Computed values

formula, case, functional, remark, result
N occupying the oxygen site in underdense a-InGaZnO4 (ρ = 5.24 g cm⁻³), O site originally coordinated by two Zn at 2.02 and 2.04 Å and two In at 2.22 and 2.23 Å, DD-PBE0, "a learned potential made the glass; not checked against measurements, and a related check on crystals missed; a single hole may be bound too weakly; one site in one model", (0/−) CTL below the CBM 1.78 eV; acceptor ionization energy (0/−) 2.12 eV
N-site Au substitutional in a freestanding hexagonal BN sheet, -, r2SCAN+rVV10 + spin-orbit coupling, the conduction band edge is a weakly bound state; such values missed their lab check, (2+/+) CTL below the CBM 6.67 eV; donor ionization energy (+/0) 4.00 eV; (0/−) CTL below the CBM 0.66 eV
N_O in amorphous In-Ga-Zn-O (In:Ga:Zn = 1:3:2), O site originally coordinated by Ga (1.85 Å) and two In (2.09 and 2.09 Å), HSE06 (relaxed in HSE06), "a learned potential made the glass; not checked against measurements, and a related check on crystals missed; one site in one model", donor ionization energy (+/0) 0.61 eV; (+/0) CTL above the VBM 2.38 eV
peroxide-type STH defect (q = +2) in a-InGaZnO (In/Ga/Zn = 1/4/1), "in the few-Å vicinity of a VBM O atom, initially threefold coordinated (Ga 1.82 Å, Ga 1.91 Å, In 2.10 Å)", r2SCAN, "a learned potential made the glass; not checked against measurements, and a related check on crystals missed; a single hole may be bound too weakly; one site in one model; includes a lasting rearrangement of the glass", (2+/+) CTL below the CBM 1.51 eV; (2+/+) CTL above the VBM 0.37 eV